Computed values

We ran r2SCAN+rVV10 on Ge2Te3 (space group No. 162) and found that its calculated energy band gap is 0.00 eV.
When hexagonal ZnS(10-10) [4H polytype] covered by Ba3P4(110) is calculated with r2SCAN+rVV10 with HSE06 band edges, the valence band lineup (Ba3P4 measured from ZnS) is 1.89 eV and the conduction band lineup (Ba3P4 measured from ZnS) is -0.484 eV.
When LiPb(11-20) deposited on WC(11-20) is calculated with r2SCAN+rVV10, the interface separation energy is 2.37 J/m^2, the minimum atom–atom distance between film and substrate is 2.07 Å and the ΔΦ (LiPb relative to WC) is -0.988 eV.
We ran HSE06 + SOC on the GaAs1−xPx (x = 0.5625)/GaAs heterojunction (substrate: GaAs0.4375P0.5625(001)) and found that its conduction band lineup (GaAs measured from GaAs0.4375P0.5625) is -0.241 eV, its valence band lineup (GaAs0.4375P0.5625 measured from GaAs) is -0.365 eV, its calculated bandgap of GaAs0.4375P0.5625 is 2.02 eV and its calculated bandgap of GaAs is 1.42 eV.
When Cu(001) on Al2O3(0001) (corundum structure) is calculated with r2SCAN+rVV10 (remark: this method failed a lab check: a work of adhesion's change between two substrates), the work of interfacial separation per unit area is 1.26 J/m^2, the work of adhesion (limited to the metal's work of cohesion) is 1.26 J/m^2 and the Young contact angle θY is 112 deg. In the lab, Cu on Al2O3 shows a work of adhesion of 0.49 J/m² (liquid metal, sessile drop).
When Tc deposited on a-ZrO2 is calculated with r2SCAN (remark: a learned potential made the glass; this method failed a lab check: effective work function on HfO₂), the Φm,eff is 4.25 eV.
We ran r2SCAN+rVV10 on MoP(0001) deposited on Co2FeAl(100) and found that its interface separation energy is 5.47 J/m^2, its minimum atom–atom distance between film and substrate is 2.35 Å and its ΔΦ (MoP relative to Co2FeAl) is -0.0381 eV.
We ran r2SCAN+rVV10 with HSE06 band edges on R3m NiS(10-11) on C2/c CaGa4O7(100) (remark: this method failed a lab check: a barrier's change between two metals on one substrate) and found that its n-type Schottky barrier is 2.08 eV and its p-type Schottky barrier is 2.41 eV.
We ran r2SCAN+rVV10 with HSE06 band edges on InP(100) covered by NaCl(100) and found that its valence band lineup (NaCl measured from InP) is -2.91 eV and its conduction band lineup (NaCl measured from InP) is 2.39 eV.
We ran r2SCAN+rVV10 on PtSi(100) deposited on BaZrO3(100), coincidence cell 2 and found that its minimum atom–atom distance between film and substrate is 1.63 Å and its potential step due to the interface dipole is 4.16 eV.
When LaYO3(110) deposited on MgNb2O6(100) is calculated with r2SCAN+rVV10, the interface separation energy is 1.75 J/m^2, the minimum atom–atom distance between film and substrate is 1.96 Å and the potential step due to the interface dipole is -0.692 eV.
We ran r2SCAN+rVV10 with HSE06 band edges on SnO2(110) covered by Y2Si2O7(010) and found that its valence band lineup (Y2Si2O7 measured from SnO2) is 0.370 eV and its conduction band lineup (Y2Si2O7 measured from SnO2) is 4.14 eV.
When Zr2InN(0001) deposited on BaAu2O4(110) is calculated with r2SCAN+rVV10 (remark: this method failed a lab check: work of separation), the interface separation energy is 2.37 J/m^2.
When Pm-3m AuZn(110) on F-43m ZnS(110) is calculated with r2SCAN+rVV10, the minimum atom–atom distance between film and substrate is 2.29 Å and the potential step due to the interface dipole is -0.159 eV.
We ran r2SCAN+rVV10 on Sb2Te(0001) deposited on SrZn2As2(0001) and found that its minimum atom–atom distance between film and substrate is 2.75 Å and its potential step due to the interface dipole is -0.565 eV.
When Sn on top of AlP(110) is calculated with r2SCAN, the areal energy density of the interface is 0.791 J/m^2.
When P6/mmm SrAg5(10-10) on P21/c Pb2O3(10-2) is calculated with r2SCAN+rVV10 with HSE06 band edges (remark: this method failed a lab check: a barrier's change between two metals on one substrate), the n-type Schottky barrier is 0.266 eV and the p-type Schottky barrier is 1.72 eV.
We ran r2SCAN+rVV10 on Yb(110) deposited on HgCdTe2(100) [zincblende (110)] and found that its minimum atom–atom distance between film and substrate is 2.98 Å and its potential step due to the interface dipole is -1.38 eV.
When ZrSi on Cd2SeTe(001) is calculated with r2SCAN with HSE06 band edges (remark: this method failed a lab check: a barrier's change between two contacts on one III–V crystal; this method failed a lab check: a barrier's change between two nitrides or other such compounds on Si or Ge), the n-type Schottky barrier is 0.197 eV and the p-type Schottky barrier is 0.900 eV.
We ran r2SCAN+rVV10 on hexagonal CdS(10-10) deposited on BaAl2Te4(100) and found that its interface separation energy is 0.309 J/m^2, its minimum atom–atom distance between film and substrate is 3.05 Å and its potential step due to the interface dipole is 0.383 eV.
We ran r2SCAN+rVV10 on CuTe(001) deposited on CuInTe2(001) (remark: this method failed a lab check: work of separation) and found that its interface separation energy is 0.165 J/m^2.
When Fm-3m Ir2P(100) on Fd-3m ZrMo2(111), fit 3 is calculated with r2SCAN+rVV10, the interface separation energy is 6.33 J/m^2, the minimum atom–atom distance between film and substrate is 2.53 Å and the ΔΦ (Ir2P relative to ZrMo2) is 0.551 eV.
When Cmcm SnSe(010) on Pm-3m BaZrO3(100), fit 2 is calculated with r2SCAN+rVV10 with HSE06 band edges, the valence band lineup (SnSe measured from BaZrO3) is 2.65 eV and the conduction band lineup (SnSe measured from BaZrO3) is -1.54 eV.
We ran r2SCAN+rVV10 on LaRh(010) deposited on Ba2CaWO6(112) and found that its minimum atom–atom distance between film and substrate is 2.49 Å and its potential step due to the interface dipole is 0.394 eV.
When BaSnO3(110) covered by Sc2S3(001) is calculated with r2SCAN+rVV10 with HSE06 band edges, the valence band lineup (Sc2S3 measured from BaSnO3) is 2.41 eV and the conduction band lineup (Sc2S3 measured from BaSnO3) is 1.76 eV.
When Zr2Nb2C3(001) (space group No. 12) is calculated with r2SCAN, the work function Φ is 3.58 eV.
When Tl on top of CdTe(110) is calculated with r2SCAN, the areal energy density of the interface is 0.114 J/m^2.
When Pnnm CaBr2(100) on I41/amd HfSiO4(101), fit 2 is calculated with r2SCAN+rVV10, the interface separation energy is 1.22 J/m^2, the minimum atom–atom distance between film and substrate is 2.35 Å and the potential step due to the interface dipole is 3.25 eV.
When BaPbF4(001) (space group No. 123) is calculated with r2SCAN, the E_surf is 0.32 J/m^2.
When BiOI on WSi2N4 is calculated with r2SCAN+rVV10 with HSE06 band edges, the conduction band lineup (BiOI measured from WSi2N4) is -1.83 eV.
We ran r2SCAN+rVV10 with HSE06 band edges on Si(110) covered by YScO3(100) and found that its valence band lineup (YScO3 measured from Si) is -4.40 eV and its conduction band lineup (YScO3 measured from Si) is 0.786 eV.
When the a-NbO1.82N0.45/4H-SiC interface is calculated with r2SCAN with hybrid band edges (remark: a learned potential made the glass; this method failed a lab check: barrier for electrons), the conduction band lineup (NbO1.82N0.45 measured from 4H-SiC) is -0.713 eV.